Crystal; Space group; Case; Functional; Remark; Result
acetylacetone (enol) adsorbed on bare θ-TaN(0001), ending in Ta; -; 1.12 intact molecules per nm²; r2SCAN+rVV10; "this method missed its lab check; the surface is metastable, as it has a lower form"; adsorption energy, negative when adsorption is favourable -4.26 eV
methylated amorphous SiO2 (a model of SiOCH), with 2.8 Si-CH3 and 1.4 OH per nm²; -; reaction O-H* + Hf(MeCp)2Me2 → O-Hf(MeCp)2Me* + CH4 (Hf(MeCp)2Me2 = dimethylbis(methylcyclopentadienyl)hafnium), 1.45 nm² cell, gas at 10 Pa; transition-state theory on r2SCAN+rVV10; "this method missed its lab check on sticking probabilities; one patch of a glass that a learned potential made; the slab may have a lower form"; "Arrhenius Ea of the reaction from the adsorbed state at 250 °C 0.36 eV; log10 of the first-order pre-exponential factor for reaction of the adsorbed species in s⁻¹ at 250 °C 11.2; log k (base 10, k in s⁻¹) for the surface reaction from the adsorbed state at 250 °C 7.8; decadic logarithm of the reverse reaction rate constant, k in s⁻¹, at 250 °C -12.3; log10 of the reactive sticking probability at 250 °C -3.2"
gaseous SiH3Br; -; partial pressure 10 Pa in 100 Pa of N2; unimolecular rate theory on PBE0-D3(BJ); the same calculation in ωB97M-V missed its lab check on main-group rates; "log10 k_uni (k_uni in s⁻¹, summed over all one-step decomposition channels) at 100 °C -21.4; log10 k_uni (k_uni in s⁻¹, summed over all one-step decomposition channels) at 200 °C -14.3; log10 k_uni (k_uni in s⁻¹, summed over all one-step decomposition channels) at 300 °C -9.7; log10 k_uni (k_uni in s⁻¹, summed over all one-step decomposition channels) at 400 °C -6.5; T(k_tot = 0.01 s⁻¹) for one-step unimolecular decomposition 630 °C"
gas-phase dissociative ionization e⁻ + YH(OEt)2 → YH(OEt) + OEt⁺ (rearranged) + 2 e⁻; -; -; B2GP-PLYP-D3(BJ)//ωB97X-D3(BJ); not checked against measurements; thermochemical reaction threshold ΔE(0 K) 11.22 eV
decomposition of surface-bound CH3C(C)C to surface-bound CH2C(C)C and hydrogen adatom on Ru(10-15); -; -; RPBE//rev-vdW-DF2; -; reaction barrier measured from the adsorbed reactant 0.73 eV
a single Ru adatom on Mo(110) with Ni in a quarter of its top layer; -; -; r2SCAN+rVV10; the added element's arrangement is assumed; "adatom–Mo bond length (shortest) at the most stable site 2.39 angstrom; Δz from the clean surface's topmost atom, at the most stable binding site 1.49 angstrom; net Bader charge at the lowest-energy adsorption site -0.53 e; magnitude of the adatom's Hirshfeld magnetic moment (spin only) at the lowest-energy site 0.57 μB"
dangling bond of N3≡Ga• type near the SiO2 interface with both polar faces of GaN; -; 0.7 Å into the GaN from interface 1, the Ga face, (0001), of GaN against SiO2, total charge 0, reaction: Ga• + H2O → Ga-OH + H; r2SCAN meta-GGA; "one path at one site in one model; the released atom ends up bonded, not free; may include a change elsewhere in the stack; only H's modes are counted; not checked against measurements"; "zero-point energy correction to the forward activation energy, with hydrogen -0.252 eV; ZPE correction to Ea,fwd with D in place of H -0.179 eV; ZPE correction to the reverse activation energy (H) -0.129 eV; ΔZPE of the reverse barrier with deuterium -0.091 eV; zero-point energy of the products minus that of the reactants, with hydrogen -0.124 eV; reaction ZPE change, products minus reactants, with D -0.087 eV"
amorphous InGaZnO4 (cooled at 270 K/ps); -; "O atom (bonded to 1 Ga and 3 Zn; to 1 Ga and 2 Zn without the defect; 3.73 Å from the defect) at an O vacancy holding two H (charge 0; as two H on metals; the missing O was bonded to 1 In, 1 Ga and 2 Zn; nearest metals Ga at 1.9 Å, Zn at 2.1 Å, Zn at 3.1 Å, In at 3.3 Å and In at 3.4 Å)"; r2SCAN meta-GGA; "not checked against measurements; a learned potential made the glass; includes a lasting rearrangement of the glass; with the core hole its sign may differ"; "O 1s XPS binding energy shift (initial-state approximation) referenced to the mean of all O sites in the defect-free film 0.07 eV; defect-induced initial-state shift in the O 1s binding energy of the same atom 0.32 eV"
β-Si3N4; -; O substituting for N neighboring O substituting for N, charge state 0, C1 symmetry; HSE06 at r2SCAN's lattice; the structure may be metastable in r2SCAN; "avg. O–Si separation (2 Si neighbours, O of the defect nearer to its closest Si) 1.617 angstrom; average O–Si bond length (2 bonds) for the defect O atom farther from its nearest Si 1.640 angstrom"
amorphous In-Zn-O with In:Zn = 5:1; -; "O atom (bonded to 3 In; 2.86 Å from the defect) at an O vacancy (charge 0; the missing O was bonded to 1 In and 2 Zn; nearest metals In at 1.7 Å, Zn at 1.7 Å, Zn at 2.6 Å, In at 3.5 Å and In at 3.6 Å)"; HSE06 on r2SCAN geometries; "such values missed their lab check; a learned potential made the glass"; ¹⁷O quadrupole coupling constant (C_Q) 5.45 MHz
HfO2 in the tetragonal P42/nmc structure with In replacing 6.25% of the cations, charge-balanced by vacancies on 1.56% of the O sites; -; in-plane lattice fixed to the polar phase's (111) plane at 0% biaxial strain, most stable orientation of this phase, one Hf30In2O63 special quasirandom structure; r2SCAN meta-GGA; "not checked against measurements; the tetragonal cell is distorted, and is tetragonal only on average"; "short lattice constant of the pseudocubic cell 5.064 angstrom; intermediate pseudocubic lattice parameter 5.086 angstrom; longest edge of the pseudocubic cell 5.206 angstrom"
noncentrosymmetric orthorhombic Pca2₁ polymorph of ZrO2; -; 0% biaxially strained (111) film, homogeneous polarization reversal along the T-phase path; r2SCAN+rVV10; not checked against measurements; "ferroelectric switching barrier 42.7 meV per formula unit; Psp (half the switching charge along c) 53.7 μC/cm2; spontaneous polarization Ps perpendicular to the film plane 31.3 μC/cm2"
4H-SiC; P63mc, no. 186; As substituting for Si neighboring the H interstitial, charge-state-specific ground-state geometry; r2SCAN meta-GGA; not checked against measurements; "Ω_rel at q = 0 4.6 Å3; slope of the defect formation energy versus biaxial strain in the (001) plane (tensile positive) for charge state 0 -120 meV/%; minimum ∂E_form/∂ε over orientations, uniaxial tension along [100] with lateral relaxation, charge state 0 -54 meV/%; strain sensitivity of the defect formation energy under [100] uniaxial tensile stress, signed maximum over orientations (q = 0) -37 meV/%"
the gas-phase dissociative ionization e⁻ + TeCl(NCO) → Te(NCO) + Cl⁺ + 2 e⁻; -; -; CCSD(T)//ωB97X-D3(BJ); not checked against measurements; thermochemical reaction threshold ΔE(0 K) 15.44 eV
bare Pnma-NiSi(010) (shortest cell edge along b); -; "surface Si atom (bonded to 4 Ni and Si, and to Cl of the adsorbate; 0.1 Å above the adsorbate-free surface's top heavy atom; one of 2 alike) beside reacted SOCl2 (split into OS (on Ni and Si) and 2 × Cl (on Si)), adsorbed at an areal density of 0.89/nm²"; r2SCAN+rVV10; "the thin slab distorts; the surface is metastable, as it has a lower form; other products may be lower"; "d_min(Si–Ni) 2.26 angstrom; longest Si–Ni bond length 2.42 angstrom; r(Si-Si) 2.46 angstrom; surface–adsorbate Si–Cl bond length 2.09 angstrom"
Si(100)-(2×1):H (one H on each dimer atom) after adsorbing 5.1 HCl per nm²; -; removal of one surface atom as SiCl2(g), 1.18 nm^2 surface supercell; rev-vdW-DF2//r2SCAN+rVV10; "not checked against measurements; a rebuilt layer, which a real surface needn't reach; an upper bound"; removal energy at the easiest site found, with any ligands taken from the surface 1.67 eV